clean ruthenium (0001) surface, reaction Ru(EtCp)(dmpd) → C14H19Ru* + H* (by C-H scission; Ru(EtCp)(dmpd) = (2,4-dimethylpentadienyl)(ethylcyclopentadienyl)ruthenium) at a full inhibitor layer of ethanol (bound by EtOH → C2H5O* + ½ H2; 5.7 per nm²), 1.57 nm² supercell
functional: rev-vdW-DF2//r²SCAN+rVV10
remark: not checked against measurements; an unconfirmed saddle; the inhibitors move aside, over an unknown barrier
transition-state energy (relative to the separated reactants): 1.39 eV
activation barrier (from the adsorbed state): 1.91 eV
shift of the transition-state energy by the inhibitor (inhibited less uninhibited surface, each at its best site): 2.55 eV

amorphous HfO2 film surface with an areal OH density of 6.7/nm², trichloro(cyclopentadienyl)hafnium adsorbed on a full inhibitor layer of butanethiol (bound by BuSH + OH* → C4H9S* + H2O; 3.3 per nm²), supercell area 1.19 nm², p_gas = 10 Pa
functional: transition-state theory on r²SCAN+rVV10
remark: not checked against measurements; one patch of a glass that a learned potential made; with estimated vibrations
log10 of the equilibrium fractional coverage by the intact molecule, ignoring reactions (250 °C): -2.0

bare TiN(100), reaction [CH3O]* + Mo(CO)6 → [CH3O]Mo(CO)5* + CO at a full inhibitor layer of trimethoxy(propyl)silane (bound by Si(nPr)(OMe)3 → SiC5H13O2* + CH3O*; 1.7 per nm²), less one molecule per cell,, 1.78 nm² cell, gas at 10 Pa
functional: transition-state theory on r²SCAN+rVV10
remark: not checked against measurements; an upper limit; with estimated vibrations
log10 of the reaction probability per collision (250 °C): 0.0

Si(100)-(2×1) surface with one NH2 and one H per dimer and all NH2 groups aligned on one side of the row, reaction N-H* + MoCl5 → N-MoCl4* + HCl, supercell area 1.18 nm², p_gas = 10 Pa
functional: transition-state theory on rev-vdW-DF2//r²SCAN+rVV10
remark: this method missed its lab check on sticking probabilities; a higher saddle may lie on the way; includes a rearrangement of the surface; other bonds change too; the adsorbed by-product has given its proton to another atom; the adsorbed molecule has a nearly broken bond; the saddle covers only part of the step; the saddle may be that of another motion
log10 of the net rate per site in s⁻¹, ignoring competing reactions (150 °C): 4.1
log10 of the net rate per site in s⁻¹, ignoring competing reactions (250 °C): 4.1
log10 of the net rate per site in s⁻¹, ignoring competing reactions (350 °C): 4.1
log10 of the net rate per site in s⁻¹, ignoring competing reactions (450 °C): 4.1

clean molybdenum (110) surface, MoCl5 adsorbed on a full inhibitor layer of phenylphosphonic acid (bound by PhPO3H2 → PC6H6O3* + ½ H2; 2.0 per nm²), less one molecule per cell,, 1.54 nm² supercell
functional: transition-state theory on optB88-vdW//r²SCAN+rVV10
remark: not checked against measurements; with estimated vibrations
Arrhenius activation energy of molecular desorption (400 °C): 6.44 eV
log10 of the rate constant of molecular desorption in s⁻¹ (250 °C): -44.0
log10 of the rate constant of molecular desorption in s⁻¹ (400 °C): -30.2
log10 of the rate constant of molecular desorption in s⁻¹ (550 °C): -21.4

clean tungsten (110) surface, H2O adsorbed on a full inhibitor layer of methanethiol (bound by MeSH → CH3S* + ½ H2; 8.1 per nm²), 1.48 nm² supercell
functional: transition-state theory on r²SCAN+rVV10
remark: this method missed its lab check on layers' densities and losses
Arrhenius activation energy of molecular desorption (250 °C): 0.23 eV
log10 of the prefactor of molecular desorption in s⁻¹ (250 °C): 15.1
log10 of the rate constant of molecular desorption in s⁻¹ (150 °C): 12.4
log10 of the rate constant of molecular desorption in s⁻¹ (250 °C): 12.9

amorphous SiO2 film surface with an areal OH density of 4.1/nm², (tert-butylimido)tris(dimethylamido)tantalum adsorbed on a full inhibitor layer of (dimethylamino)trimethylsilane (bound by SiMe3(NMe2) + H* → SiC3H9* + C2H7N; 2.8 per nm²), less one molecule per cell,, 1.45 nm² supercell
functional: transition-state theory on HSE06-D3(BJ)//r²SCAN+rVV10
remark: not checked against measurements; one patch of a glass that a learned potential made; the slab has a lower form; with estimated vibrations
log10 of the rate constant of molecular desorption in s⁻¹ (150 °C): 10.5
log10 of the rate constant of molecular desorption in s⁻¹ (250 °C): 12.3

bare Cu(110), reaction Hf(NMe2)4 → C8H23HfN4* + H* (by C-H scission; Hf(NMe2)4 = tetrakis(dimethylamido)hafnium) at a full inhibitor layer of aniline (bound by aniline → C6H6N* + ½ H2; 3.7 per nm²), less one molecule per cell,, 1.08 nm² cell, gas at 10 Pa
functional: transition-state theory on r²SCAN+rVV10
remark: not checked against measurements; with estimated vibrations
Arrhenius activation energy of the reaction from the adsorbed state (250 °C): 0.77 eV
log10 of the prefactor of the reaction from the adsorbed state in s⁻¹ (250 °C): 13.1
log10 of the rate constant of the reaction from the adsorbed state in s⁻¹ (250 °C): 5.7
log10 of the reverse rate constant in s⁻¹ (250 °C): 12.4
log10 of the reaction probability per collision (250 °C): -1.6